{"formula": "Br3 S1", "sg": "Cm", "xc": "GLLB-SC", "remark": "doubtful", "harmonic mean of the directional hole effective masses [m₀]": 3.777}
{"formula": "Co1 Fe6 Ni5", "sg": "P2/m", "xc": "DFT-LDA", "mean density of states in a window of roughly ±0.4 eV centred on E_F [states/eV per atom]": 1.027, "spin polarization around the Fermi energy [%]": -15.12, "highest spin magnetic moment among all atomic sites [μ_B]": 2.473}
{"formula": "ZrTeSe4", "sg": "C2/m", "case": "-3% biaxial strain in the (100) plane", "xc": "r2SCAN+D3(BJ)", "harmonic mean of the directional hole effective masses [m₀]": 0.190, "ΔE vs. the undeformed cell [meV per atom]": 19.60, "half-trace of the in-plane stress tensor (compression negative) [GPa]": -4.040}
{"formula": "Al1 Ga1 In5 Sb7", "sg": "R3m", "xc": "PET-MAD-S 1.6 (machine-learned potential)", "bulk modulus [GPa]": 53}
{"formula": "ordered Al₀.₆₂₅Ga₀.₃₇₅N", "sg": "C222", "case": "uniaxially strained by +0.75% along [100]", "xc": "TASK", "electron band mass [m₀]": 0.37}
{"formula": "Co2 Cr1 N1 Pt1", "sg": "P4/mmm", "xc": "SevenNet-l3i5 (machine-learned potential)", "bulk modulus [GPa]": 251}
{"formula": "Cr2 Hf1 N5 Ti2", "sg": "R-3m", "xc": "MACE-MPA-0 (machine-learned potential)", "remark": "not the ground state", "volume [Å³/atom]": 9.5}
{"formula": "In1 Mn1 Si1", "sg": "Pnma", "xc": "GGA-PBEsol", "calculated bandgap energy [eV]": 0.24}
{"formula": "Nb2 S6 Se4 Sn3", "sg": "P3m1", "xc": "MACE-MPA-0 (machine-learned potential)", "remark": "doubtful: it includes the strain energy of another functional's geometry", "formation energy [eV/atom]": -0.54}
{"formula": "Cd1 Pt2 Sc1", "sg": "P4/mmm", "case": "under 5 GPa", "xc": "r²SCAN", "volume [Å³/atom]": 16.9}
{"formula": "Mn2 S6 Ti1", "sg": "C2/m", "case": "under 4 GPa", "xc": "DFT-LDA", "net magnetization [μ_B/atom]": 0.55}
{"formula": "TiP-type HfAs", "case": "(0001) in-plane biaxial strain of +1%", "xc": "mBEEF", "mean density of states in a window of roughly ±0.2 eV centred on E_F [states/eV per atom]": 0.300}
{"formula": "Ir1 P1 Sb1", "sg": "P2₁/c", "case": "(001) in-plane biaxial strain of -0.8%", "xc": "HSE", "lattice constant a [Å]": 6.152, "b [Å]": 6.113, "lattice parameter c [Å]": 6.244, "ρ [g/cm^3]": 10.55, "avg. NN distance r_NN [Å]": 2.399, "shortest Ir nearest-neighbour distance [Å]": 2.338}
{"formula": "Na6 O7 Si2", "sg": "P2/c", "xc": "GGA-PBEsol", "volume [Å³/atom]": 13.2}
{"formula": "Cu3 Ta2", "sg": "P4/nmm", "xc": "SCAN", "mean density of states in a window of roughly ±0.2 eV centred on E_F [states/eV per atom]": 0.701}
{"formula": "Co4 N12 O1 P6", "sg": "I-43m", "xc": "PBEsol+DMFT", "remark": "not the ground state", "max. long-lived d moment (PM state) [μ_B]": 2.837, "largest instantaneous d-shell moment m_inst [μ_B]": 2.868}
{"formula": "In2 Se4 Sn1", "sg": "R-3m", "xc": "HSE", "remark": "doubtful: it includes the strain energy of another functional's geometry", "formation energy [eV/atom]": -0.53}
{"formula": "Co1 Nb6 Pt1", "sg": "Pm-3", "xc": "SCAN", "mean density of states in a window of roughly ±0.2 eV centred on E_F [states/eV per atom]": 0.731, "spin polarization around the Fermi energy [%]": 13.06, "highest spin magnetic moment among all atomic sites [μ_B]": 1.452}
{"formula": "C12H4N4S3", "sg": "Pna21", "xc": "r2SCAN+D3(BJ)", "remark": "without LO-TO splitting", "highest phonon wavenumber at q = 0 (without LO–TO splitting) [cm^-1]": 3231}
{"formula": "Lu2 O7 Ta1 Y1", "sg": "Cmcm", "case": "in the unit cell of LaLu₂TaO₇", "xc": "GGA-PBEsol", "remark": "doubtful", "electron band mass [m₀]": 1.12}
{"formula": "ordered Ge₀.₂Si₀.₈C", "sg": "P3m1", "xc": "HSE12", "calculated bandgap energy [eV]": 2.82}
{"formula": "pyrochlore Sc₂Ge₂O₇", "xc": "LMBJ", "calculated bandgap energy [eV]": 5.11}
{"formula": "Co1 N3 Pd1", "sg": "R3c", "xc": "r²SCAN", "ρ [g/cm^3]": 7.187, "avg. NN distance r_NN [Å]": 1.830, "lattice constant a [Å]": 4.965, "lattice parameter c [Å]": 13.46, "average distance from the N site to its 4 nearest neighbors [Å]": 2.001}
{"formula": "Mo1 Ru3", "sg": "Pmm2", "xc": "TASK", "mean density of states in a window of roughly ±0.2 eV centred on E_F [states/eV per atom]": 0.848, "⟨v_F⟩ [10⁵ m/s]": 4.959}